First-principles data

* Sc6Ir5 in #71: r2SCAN+SOC formation energy -1.0 eV/atom
* ScZrPtPd(110) surface in #216, 4.6 Å film: HSE06 density of states within about 0.2 eV of the Fermi level 0.668 states/eV per atom
* Ca2Mg6Y(11-20) surface in #191, 13.6 Å film: r²SCAN (remark: doubtful) density of states within about 0.2 eV of the Fermi level 0.999 states/eV per atom
* Nb2Rh2InSb in #122, neutral niobium monovacancy (V_Nb), 24-atom cell, from the pure elements: PET-OMat-S (machine-learned potential) formation energy 2.4 eV
* La14InSn in P4/mmm, neutral La vacancy (site 5 of 5), 32-atom cell, from the pure elements: GGA-PBEsol formation energy 1.5 eV
* Ca5Ag in #12: vdW-DF2 (remark: doubtful: it includes the strain energy of another functional's geometry) formation energy -0.1 eV/atom
* cobalt yellow (K3CoN6O12), neutral potassium monovacancy (V_K) (site 1 of 2), 44-atom cell, from the pure elements: r2SCAN+rVV10 formation energy 5.7 eV
* Nb3W4Mo in P4mm: r2SCAN+D3(BJ)-ATM+SOC density of states within about 0.2 eV of the Fermi level 0.531 states/eV per atom
* Mg2SiO4 in P-3m1, Ag substituting for Si, 1 in 4: DSH calculated gap between filled and empty levels 5.053 eV, net spin moment of the cell 1 μB, largest spin moment on one atom 0.741 μB
* LaScSe2(11-20) surface in #166, 15.9 Å film: HSE06 calculated band gap 0.0 eV
* W3GeSi5 in #107: PET-MAD-S 1.6 (machine-learned potential) bulk modulus 197 GPa
* Mg2ZrSc5Ru4 in I4/mmm: GGA-PBEsol formation energy -0.5 eV/atom
* ZrSnS2Te2 in #164, neutral sulfur monovacancy (V_S), 24-atom cell: r2SCAN+D3(BJ) mean outward shift of the defect site's first shell of neighbours 0.333 Å, largest shift of a host atom 0.399 Å
* Y5Ru4Ni(101) surface in #123, 9.9 Å film: r²SCAN surface energy 2.0 J/m2
* Pd5AuAl6 in P2/m, (001) surface, 19.5 Å film: r²SCAN surface energy 1.3 J/m2
* HfNiP in #187, copper atom occupying a nickel lattice site (Cu_Ni), 1 in 12: MACE-MPA-0 (machine-learned potential) substitution energy 1.1 eV